DFT results

| compound | space group | theory | result |
|---|---|---|---|
| YCuSn | No. 186 | r2SCAN meta-GGA | density ρ 6.98 g/cm^3; signed distance to the hull of all other phases (positive above) -73 meV atom⁻¹; density of states at the Fermi level 0.12 per eV per atom |
| LiOsO2Cl2 | I-4m2 | r2SCAN meta-GGA | density ρ 4.74 g/cm^3; E_coh 4.28 eV atom⁻¹; density of states at the Fermi level 0.224 per eV per atom |